According to r²SCAN+rVV10, a surface Si atom (bonded to H and 3 Si; 0.9 Å below the adsorbate-free surface's top heavy atom) beside reacted Cl2 (split into 2 × Cl (on Si)) on Si(111):H with a single H on every topmost Si atom (adsorbed at an areal density of 0.87/nm²) (remark: other products may be lower) has a length of the Si–H bond of 1.50 angstrom, a d_min(Si–Si) of 2.31 angstrom and a largest bond length d(Si–Si) of 2.33 angstrom. At the DFT (r2SCAN) level, Ce-substituted beta-Ga2O3 (C2/m, Ga-site fraction 2.5%, dopant concentration 9.5×10²⁰ cm⁻³) (periodic array of neutral dopants, site beside 6 O, at the undoped r2SCAN lattice) (remark: not checked against measurements) shows a mean normal strain (ε_xx + ε_yy + ε_zz)/3 on freeing the cell of 0.580 %, a lattice strain along a if the cell were freed of 0.636 %, a lattice strain along b if the cell were freed of 0.733 %, a lattice strain normal to a and b if the cell were freed of 0.371 %, a doping-induced linear strain coefficient β (ε = βN) of 6.09 Å3 and a computed ΔE_g from dopant-induced strain only of -0.138 eV. At the LAK on r²SCAN geometries level, an In atom (with a share of the trapped electrons; neighbours O at 2.16, 2.18, 2.43 and 2.59 Å; nearest metal Ga at 2.75 Å; 1.73 Å from the defect) at an O vacancy holding one H (charge -1; as H on metal; the missing O was bonded to 1 In, 1 Ga and 1 Zn; nearest metals Ga at 1.4 Å, In at 1.7 Å, Zn at 2.2 Å, Zn at 3.3 Å and In at 3.5 Å) in InGaZnO4 (amorphous) (remark: such values missed their lab check, which had only other elements; a learned potential made the glass; metals trap two of the electrons, and in HSE06 such forms are almost never as stable as charge +1) shows a ¹¹⁵In C_Q of -346 MHz and an electric field gradient asymmetry parameter of 0.67. According to HSE06 on r²SCAN geometries, an O atom (bonded to 3 Zn; 3.93 Å from the defect) at interstitial H (charge -1; as a hydroxyl; nearest metals Zn at 2.4 Å, Zn at 2.4 Å, Zn at 2.6 Å, Zn at 2.6 Å and Zn at 3.3 Å) in gallium zinc oxide (amorphous, 1 Ga per 5 Zn) (remark: such values missed their lab check; a learned potential made the glass; it may ionize in a larger cell; metals trap two of the electrons, and in HSE06 such forms are almost never as stable as charge +1; includes a lasting rearrangement of the glass) has a ¹⁷O NMR quadrupolar coupling parameter C_Q of 4.36 MHz. At the PBEsol ΔSCF on r²SCAN+rVV10 geometries level, a clean (1-102)-oriented α-Al2O3 surface (remark: its calibration, in a metal, may not carry over) shows an Al 2p3/2 binding energy (interior line, about 4 Å deep, referenced to the vacuum level, calibrated to one measured line) of 78.95 eV. At the r²SCAN+rVV10 on rescaled PBEsol geometries level, the (3-1-20) facet of hexagonal Ru (ruthenium) [P63/mmc, #194] (unreconstructed stepped surface, (10-10) terraces with closely spaced top two planes, edge termination second lowest in PBEsol energy, with 5-fold coordinated Ru as its least coordinated atom) (remark: not checked against measurements; run without spin, though a magnetic state lies lower) shows a work function φ of 4.36 eV. Experimentally, Ru (hcp, P63/mmc) has a work function of 4.71 eV (298 K). According to ωB97M(2) with measured sublimation enthalpies, the reaction Mo((CH3)3CN)2(N(CH3)2)2(g) + 4 O3(g) → Mo(s) + 12 CO(g) + 15 H2(g) + 2 N2(g) (remark: the same calculation in ωB97M-V missed its lab check) has a ΔH_rxn(298 K) of -19.15 eV. According to r²SCAN on r²SCAN+rVV10 geometries, a free-standing (110) film of 11 cation layers cut from zinc blende (F-43m) ZnO (indexing cell: 4.5 × 4.5 × 4.5 Å, adsorbates: none) (remark: not checked against measurements) has a surface energy per unit area (mean of both faces) of 1.16 J/m^2, an energy relative to bulk wurtzite (P63mc) of 209.1 meV per cation, an energy of the crystal that it was cut from relative to the bulk wurtzite (P63mc) phase of 17.6 meV per cation and an absolute difference in E_vac between the top and bottom surfaces of 0.01 eV. At the scalar-relativistic r²SCAN level, an isolated pair of neutral Mg and Rb atoms (lowest electronic state found) shows a ΔE from the lowest to the next-lowest electronic configuration found at R = 2.2 Å of 0.29 eV, a ΔE from the lowest to the next-lowest electronic configuration found at R = 2.4 Å of 0.18 eV, a ΔE from the lowest to the next-lowest electronic configuration found at R = 2.6 Å of 0.04 eV, a ΔE from the lowest to the next-lowest electronic configuration found at R = 2.8 Å of 0.11 eV, a ΔE from the lowest to the next-lowest electronic configuration found at R = 3 Å of 0.25 eV and a ΔE from the lowest to the next-lowest electronic configuration found at R = 3.25 Å of 0.42 eV. At the PBEsol ΔSCF on r²SCAN+rVV10 geometries level, an O atom (in a molecule with no bond to the surface; bonded to C; accepting 2 H bonds from O) of intact adsorbed acetylacetone (enol) on α-cristobalite SiO2(101) with 2.4 OSiMe3 and 2.4 OH per nm² (coverage 0.61 per nm²) (remark: not checked against measurements; one of several forms of this termination; at best metastable, as a reacted form is lower) shows a chemical shift ΔE_b of the O 1s photoelectron line against C-bonded O in acetylacetone vapour of -0.34 eV. At the PW6B95-D3(BJ)//ωB97X-D3(BJ) level, the gas-phase reaction Si(CH3)2(N(CH3)2)2 + Si(OH)(NH2)3 → Si(CH3)2(N(CH3)2)(OSi(NH2)3) + HN(CH3)2 (second reactant: a molecular model of a silanol on nitride; surface modeled: silicon nitride) (remark: not checked against measurements; part of the path wasn't followed, so the barrier may be higher) shows a Δ‡H at 298 K (singlet PES, referenced to separated reactants) of 53.1 kJ/mol. According to RPBE//rev-vdW-DF2, the surface reaction ScHI2* + H* ⟶ ScI2* + H2* on the Al/Sc-terminated Al3Sc(111) slab (remark: this method puts whole depositions too far uphill) has a reaction energy with each species adsorbed separately of 0.39 eV. According to DFT (r2SCAN), interstitial B in cubic Sc2O3 [Ia-3] has a nearest-neighbour distance d_NN of B (neighbour: O), charge 0 of 1.45 angstrom and a nearest-neighbour distance d_NN of B (neighbour: O), charge -1 of 1.50 angstrom. At the CCSD(T) with measured sublimation enthalpies level, the reaction Ir(EtCp)(chd)(g) + 9/2 H2(g) → Ir(s) + 13/2 C2H4(g) (chd: 1,3-cyclohexadiene) shows a ΔH_rxn(298 K) of 1.61 eV. At the optB86b-vdW level, monolayer GaSe-type AlS on a polar monolayer of α-In2Se3 (2×2 on √3×√3 cells, rotated by 30°, the polar layer strained to fit, the polar layer's dipole away from GaSe-type AlS, which lies on its sixfold side) (remark: not checked against measurements) shows a valence band edge of GaSe-type AlS relative to the vacuum below the polar layer of -5.217 eV, a conduction band offset (GaSe-type AlS's edge minus the polar layer's) of 1.319 eV and a conduction band edge of GaSe-type AlS relative to the vacuum below the polar layer of -3.281 eV. According to PBE0-D3(BJ)//ωB97X-D3(BJ), dissociative electron ionisation of an isolated GaCl2I molecule giving neutral GaClI, Cl⁺ and 2 outgoing electrons (remark: not checked against measurements) has a thermochemical threshold at 0 K of 16.94 eV.